Simulation summary

crystal, symmetry, case, functional, remark, energy relative to the ordered P63mc structure [meV atom⁻¹]
C2 Pb1 Si1, "P3m1, #156", "P3m1 configuration, 25% heteroatomic pairs", GGA-PBEsol, doubtful: it includes the strain energy of another functional's geometry, 31.85